First-principles data

A substitutional Ag impurity at the Fe site (next to 4 Fe and 4 Ge) in D03 Fe3Ge (with 8.33% silver) was studied in PBEsol+DMFT, where its largest lasting moment of a d shell in the paramagnet equals 2.370 μB and its largest instantaneous moment of a d shell equals 2.617 μB.

A substitutional W impurity at the Mo site in ZrMo2N3 (space group P63/mcm) (on 1 of 12 sublattice sites) was studied in DFT-r2SCAN, where its lattice constant a equals 5.069 Å, its lattice constant c equals 5.769 Å, its mean distance from the doped site to its 6 nearest neighbours equals 2.182 Å and its change in volume per atom equals 0.012 %.

Within DFT-HSE06, a substitutional Fe impurity at the Ge site in GeCu2O4 (space group C2/c) (on 1 of 4 sublattice sites) (remark: doubtful: a hybrid seldom loses a moment, so this one has probably kept a false state from its start) is found to have a calculated widest gap near the Fermi level of 2.217 eV, a calculated gap between filled and empty levels of 0.478 eV, a net spin moment of the cell of 0.000 μB and a largest spin moment on one atom of 3.786 μB.

The (100) facet of LaRhAgGa2 (space group P4/nmm) (film 4.3 angstroms in thickness) was studied in DFT-r2SCAN, where its calculated band gap equals 0.00 eV.

A substitutional Mo impurity at the Ti site (next to 12 Nb and 2 Ti) in Ti3Nb13 (space group Amm2) (on 1 of 6 sublattice sites) was studied in DFT-PBEsol, where its substitution energy equals -0.34 eV.

A neutral vacant Ba site in BaIr (space group P63/mmc) (32-atom simulation cell, Ba-rich chemical potentials) was studied in PET-OMat-S (machine-learned potential), where its defect formation energy equals 2.65 eV.

The (100) facet of MgCe2Ni2 (space group P4/mbm) (film 11.2 angstroms in thickness) was studied in PET-OMat-S (machine-learned potential), where its surface energy equals 1.02 J/m².

Within r2SCAN+D3(BJ), a substitutional Se impurity at the S site (site 2 of 3) in Ga8Te5S3 (space group P3m1) (on 1 of 9 sublattice sites) is found to have a substitution energy of 0.06 eV.

Within DFT-r2SCAN, the (11-20) facet of Mg2PtSn (space group P63/mmc) (film 11.5 angstroms in thickness) is found to have a work function of 4.16 eV.

The (11-20) facet of HgZn3Se4 (space group P3m1) (film 6.1 angstroms in thickness) was studied in optB88-vdW, where its calculated band gap equals 1.98 eV.

Within DFT-PBEsol, the (010) facet of Zr2Pt2Ga (space group C2/c) (film 11.2 angstroms in thickness) is found to have a work function of 3.87 eV.

TiCrN (space group P4/nmm) was studied in DFT-r2SCAN, where its density of states within about 0.2 eV of the Fermi level equals 0.587 states/eV per atom.

Within DFT-r2SCAN, a neutral vacant Mg site (site 2 of 5) in Mg5Zn3O8 (space group P3m1) (48-site supercell, all Δμ = 0 relative to the elemental phases) is found to have a defect formation energy of 8.82 eV.

Co4AgSe8 (space group F-43m) was studied in PBEsol+DMFT, where its largest lasting moment of a d shell in the paramagnet equals 0.100 μB, its largest instantaneous moment of a d shell equals 1.360 μB and its mass enhancement of the quasiparticles equals 1.157.

Within DFT-HSE06, CsBrF6 (space group R-3m) (remark: doubtful) is found to have a mean electron mass of 2.66 electron masses.

A substitutional Ru impurity at the Rh site in ScHfIrRh (space group F-43m) (on 1 of 8 sublattice sites) was studied in DFT-r2SCAN, where its substitution energy equals 0.33 eV.

Neutral Mg on the Y site (14-fold site) in Mg2Y3Ag (space group P4/mmm) (24-site supercell, all Δμ = 0 relative to the elemental phases) was studied in PET-OMat-S (machine-learned potential), where its defect formation energy equals 0.35 eV.

Within DFT-PBEsol, the (100) surface of TiCu2 (space group Cmcm) (11.8 Å film) is found to have a surface energy of 2.39 J/m².

The (10-10) surface of AuCu2InSn4 (space group P-3m1) (11.3 Å film) was studied in DFT-HSE06 (remark: doubtful: it includes the strain energy of another functional's geometry), where its surface energy equals 0.56 J/m².

Within DFT-HSE06, the (11-20) facet of CsCaSbCl6 (space group P312) (film 14.0 angstroms in thickness) is found to have a calculated smallest direct gap of 4.246 eV.

A substitutional Se impurity at the Cl site in a sheet of ZrBrCl (with 12.5% selenium) was studied in HISS, where its net spin moment of the cell equals 1 μB and its largest spin moment on one atom equals 0.600 μB.

Ba3Mg2As4 (space group C2/m) was studied in PET-OMat-S (machine-learned potential), where its shear modulus (Hill average) equals 25.84 GPa, its Young's modulus (Hill average) equals 62.88 GPa, its Poisson's ratio (Hill average) equals 0.217, its longitudinal speed of sound in a polycrystal equals 3.933 km/s, its transverse speed of sound in a polycrystal equals 2.364 km/s and its elastic Debye temperature equals 249.6 K.

VRh (space group Cmmm) was studied in DFT-r2SCAN, where its lattice constant a equals 5.744 Å, its lattice constant b equals 6.700 Å, its lattice constant c equals 2.792 Å, its density equals 9.510 g/cm³, its mean distance to the nearest neighbour equals 2.488 Å and its mean distance from Rh to its 13 nearest neighbours equals 2.721 Å.

Within rev-vdW-DF2, a neutral Sn interstitial in TlSnCl3 (space group P-1) (30-atom cell, from the pure elements) (remark: doubtful: it includes the strain energy of another functional's geometry) is found to have a defect formation energy of 1.55 eV.